* LaFeSi (P4/nmm), +1.5% biaxial strain in the (100) plane: MN15-L density of states within about 0.2 eV of the Fermi level 0.929 states/eV per atom
* MnFe4Pt3 (Pmm2): HSEsol (remark: not the ground state; doubtful: this method may have relaxed the cell to another structure than the given one) density of states within about 0.2 eV of the Fermi level 0.263 states/eV per atom, spin polarisation near the Fermi level -17.00 %, largest spin moment on one atom 4.042 μB
* TiTaNbMo6 (P312): PBEsol density of states within about 0.2 eV of the Fermi level 0.705 states/eV per atom
* V5MnSi2 (P-4m2), +1.5% uniaxial strain along [001], other dimensions held: AM05 density of states within about 0.2 eV of the Fermi level 0.723 states/eV per atom